Q: What does r2SCAN+rVV10 give for a Co_Mo center in Cr3Si-type Mo₃Al (doped with 16.7% cobalt)?
A: The DOS near E_F (about ±0.4 eV) is 0.578 states/eV per atom, the spin polarisation of the electronic states near the Fermi level is 3.29 %, the net spin magnetisation per cell is 1.545 μ_B and the maximum spin magnetic moment on a single atom is 1.468 μ_B.

Task: estimate the SG4 result for a neutral Snᵢ center in Ba₂AgZn₃Sn₄ (P4̄m2) (30-site supercell).
Answer: DOS near E_F (about ±0.4 eV) 0.309 states/eV per atom

Q: What does r2SCAN+SOC give for a W_Mo center in MoPt₂ (Cmcm) (1 out of 12)?
A: The DOS near E_F (about ±0.4 eV) is 0.554 states/eV per atom.

Q: What does DFT (PBEsol) give for a Pt_Ni center in Cr₂NiB₂ (Immm) (1 out of 7)?
A: The DOS near E_F (about ±0.4 eV) is 0.662 states/eV per atom.

Q: What does BLYP give for a Co_Ni center in MnNiSn (F4̄3m) (1 out of 8)?
A: The DOS near E_F (about ±0.4 eV) is 0.683 states/eV per atom, the spin polarisation of the electronic states near the Fermi level is 13.91 %, the net spin magnetisation per cell is 24.02 μ_B and the maximum spin magnetic moment on a single atom is 3.156 μ_B.

Q: What does DFT (r2SCAN) give for Mg₄PbP₂As₂ (P4/mmm)?
A: The DOS near E_F (about ±0.4 eV) is 0.481 states/eV per atom.

Q: What does DFT (r2SCAN) give for Al substituting for B (6-fold site) in IrB3 (P63/mmc) (1 in 54)?
A: The DOS near E_F (about ±0.4 eV) is 0.387 states/eV per atom.

Q: What does DFT (r2SCAN) give for a neutral Cuᵢ center in Ge₃BiGaTe₆ (Cm) (33-site supercell)?
A: The DOS near E_F (about ±0.4 eV) is 0.293 states/eV per atom.

Task: estimate the optB88-vdW result for a Hf_Zr center (6-fold site) in Zr₃Ge₂ (P4/mbm) (doped with 8.33% hafnium).
Answer: DOS near E_F (about ±0.4 eV) 0.733 states/eV per atom

Task: estimate the DFT (r2SCAN) result for a Ni_Rh center in Rh₃Se₈ (R3̄) (1 out of 9).
Answer: DOS near E_F (about ±0.4 eV) 0.259 states/eV per atom, spin polarisation of the electronic states near the Fermi level -8.57 %, net spin magnetisation per cell 1.674 μ_B and maximum spin magnetic moment on a single atom 1.121 μ_B

Q: What does r2SCAN+SOC give for Hf substituting for Sb in famatinite Cu3SbS4 (I-42m) (1 in 4)?
A: The DOS near E_F (about ±0.4 eV) is 0.379 states/eV per atom.

Q: What does DFT (PBEsol) give for a Ce_Ti center (12-fold site) in Ti₅Te₄ (I4/m) (1 out of 15)?
A: The DOS near E_F (about ±0.4 eV) is 0.856 states/eV per atom.

Task: estimate the DFT (LDA) result for a neutral Rh_Al center in NbRh₂Al (P4/mmm) (32-site supercell).
Answer: DOS near E_F (about ±0.4 eV) 0.679 states/eV per atom

Task: estimate the HSE12s result for Ti₄N (Cmmm).
Answer: DOS near E_F (about ±0.4 eV) 0.431 states/eV per atom

Task: estimate the DFT (PBEsol) result for a neutral V_Cu center in CuInSn (R3̄m) (24-site supercell).
Answer: DOS near E_F (about ±0.4 eV) 0.398 states/eV per atom

Q: What does hybrid DFT (HSE06) give for a neutral V_Nb center in Cs₂NbCl₄I₂ (I4/mmm) (36-site supercell)?
A: The DOS near E_F (about ±0.4 eV) is 0.464 states/eV per atom.